Calculated properties

Formula & Space group & Method & Strongest IR peak position [cm⁻¹] & Intensity of the strongest IR band [km/mol] & Total IR intensity [km/mol] & ω$_{LO}$,max [cm⁻¹] \\
\hline
SrVO$_{3}$ & P2$_{1}$/m, no. 11 & r2SCAN+U and HSE06 & 642 & 1974 & 4805 & 894 \\